Formula  Space group  Theory  Remark  Volume [Å³/atom]
ordered HgSe$_{0.25}$S$_{0.75}$  #8  PBEsol  -  26
ordered LaSe$_{0.75}$S$_{0.25}$  #221  r²SCAN+D3(BJ)-ATM  -  27
ordered Sr$_{1.5}$Ca$_{0.5}$IrAuIn$_{4}$  #8  r2SCAN  -  24
Ti$_{5}$V$_{3}$O$_{16}$  #1  r2SCAN  -  11
Ni2Al3  I4/mmm  PBEsol  -  12
Ru$_{2}$Co$_{3}$Ni$_{2}$  #8  MACE-MPA-0 (machine-learned potential)  -  12
Nb$_{2}$In  #11  HSE06  -  19
Mg$_{2}$La$_{3}$C  #10  SevenNet-0 (machine-learned potential)  -  28
BeCdO$_{2}$  #122  PBEsol  -  10
Li$_{2}$IrBr$_{6}$  #162  rVV10  -  25
InMnF$_{3}$  #40  r2SCAN  not the ground state  18
ScRhCoSi$_{2}$  #119  PET-OMat-S (machine-learned potential)  -  15
AuIn  P63/mmc  r²SCAN+SOC  -  22
PtCuZn$_{3}$  #15  PET-OMat-S (machine-learned potential)  -  14
Ni$_{5}$Ag$_{3}$  #65  r2SCAN  doubtful  13
PbVAsO$_{6}$  #149  SevenNet-0 (machine-learned potential)  -  13